DFT results

Compound, Symmetry, Theory, Remark, Result
Re2C, P6_3/mmc, r2SCAN + Boltzmann transport, this method missed its lab check, ρ_ph along the a axis at 295 K 11.0 uOhm cm; electron-phonon resistivity at 295 K along [001] 4.39 uOhm cm; directionally averaged electron-phonon resistivity at 295 K 7.33 uOhm cm
Ni2In3, P-3m1, r2SCAN + Boltzmann transport, this method missed its lab check, ρ_ph along the a axis at 295 K 6.38 uOhm cm; electron-phonon resistivity at 295 K along [001] 9.38 uOhm cm; directionally averaged electron-phonon resistivity at 295 K 7.14 uOhm cm
LiPtGa2, Fm-3m, RPBE + Boltzmann transport with electron-phonon scattering, the same calculation in r2SCAN missed its lab check, "phonon contribution to the electrical resistivity at 295 K 11.1 uOhm cm; phonon-limited electron mean free path at 295 K, calculated as ρλ divided by the phonon-limited resistivity 10.3 nm"
B19 WIr, Pmma, r2SCAN + Boltzmann transport, this method missed its lab check, ρ_ph along the a axis at 295 K 11.7 uOhm cm; b-axis phonon-limited resistivity at 295 K 11.6 uOhm cm; electron-phonon resistivity at 295 K along [001] 11.6 uOhm cm; directionally averaged electron-phonon resistivity at 295 K 11.6 uOhm cm
NbRh3, P6_3/mmc, RPBE + Boltzmann transport, the same calculation in r2SCAN missed its lab check, ρ_ph along the a axis at 295 K 12.4 uOhm cm; electron-phonon resistivity at 295 K along [001] 11.3 uOhm cm; directionally averaged electron-phonon resistivity at 295 K 12.0 uOhm cm
ScRu3C, Pm-3m, RPBE + Boltzmann transport, the same calculation in r2SCAN missed its lab check, phonon contribution to the electrical resistivity at 295 K 19.2 uOhm cm; phonon contribution to the electrical resistivity at 373 K 24.9 uOhm cm; phonon contribution to the electrical resistivity at 673 K 45.8 uOhm cm
NiAs-type nickel bismuthide, -, PBEsol + Boltzmann transport with electron-phonon scattering, the same calculation in r2SCAN missed its lab check, "ρ_ph along the a axis at 295 K 8.43 uOhm cm; electron-phonon resistivity at 295 K along [001] 12.2 uOhm cm; 295 K lattice-scattering resistivity ρ_ph (harmonic mean over the three principal axes) 9.39 uOhm cm; phonon-limited electron mean free path at 295 K, calculated as ρλ divided by the phonon-limited resistivity 9.27 nm"
TiRh3, Pm-3m, PBEsol + Boltzmann transport with electron-phonon scattering, the same calculation in r2SCAN missed its lab check, "phonon contribution to the electrical resistivity at 295 K 11.2 uOhm cm; phonon-limited electron mean free path at 295 K, calculated as ρλ divided by the phonon-limited resistivity 6.12 nm"